We ran r2SCAN meta-GGA on Al on the Si sublattice at the Σ3 (112)[1$\bar{1}$0] symmetric tilt GB of CaF2-type CoSi$_2$ (substituting for Si 2.1 Å from the boundary plane, one solute atom per 1.04 nm²) (remark: not checked against measurements) and found that its solute segregation energy, referenced to a substitutional site in bulk CoSi$_2$ (negative values favour segregation) is -0.30 eV.
When CoSi$_2$(111)/bilayer graphene coincidence interface with Si-terminated CoSi$_2$, Mo on a Si site (substituting for Si 4.6 Å from the interface plane, one solute atom per 1.10 nm², matched at 3:7 surface cells, rotated by 10.9°, graphene strained by 0.1% and 0.1%) is calculated with r2SCAN+rVV10 (remark: not checked against measurements; an idealized interface, with no sites tried inside the graphene), the solute segregation energy, referenced to a substitutional site in bulk CoSi$_2$ (negative values favour segregation) is -0.25 eV.